Computed values

Within DFT-r2SCAN, an In(Hg) center in ordered Hg0.5Zn0.5S (P-4m2) (1 in 8) (remark: doubtful) is found to have an energy of substitution of -0.28 eV.

RbNiBr3 (P63/mmc) was studied in r²SCAN+rVV10 (remark: not the ground state), where its largest atomic spin magnetic moment equals 1.539 Bohr magnetons.

Within DFT-r2SCAN, the (110) surface of LaPd2GeSb (P4/nmm) (4.5 Å film) is found to have a mean distance to the closest neighbouring atom of 2.666 Å, a slab thickness between the outermost nuclei of 2.992 Å and a closest atom–atom distance of 2.526 Å.

Within DFT (LDA), Au2Ag3In2 (C2/m) is found to have a density of states N(E) averaged over approximately EF ± 0.4 eV of 0.270 states/eV per atom.

Li5Tl2 (R-3m) was studied in r²SCAN+D3(BJ), where its density of states N(E) averaged over approximately EF ± 0.4 eV equals 0.331 states/eV per atom.

TaMoS4 (Amm2) was studied in r²SCAN+D3(BJ), where its density of states N(E) averaged over approximately EF ± 0.4 eV equals 0.335 states/eV per atom.

Within optPBE-vdW, the (110) surface of Ir4Rh5Ni (P4/mmm) (7.6 Å film) is found to have a density of states N(E) averaged over approximately EF ± 0.2 eV of 1.784 states/eV per atom and a largest atomic spin magnetic moment of 0.002 Bohr magnetons.

Within DFT-PBEsol, the (001) surface plane of Ca4Sn2N (I41/amd) (14.3 Å film) is found to have a density of states N(E) averaged over approximately EF ± 0.2 eV of 0.705 states/eV per atom.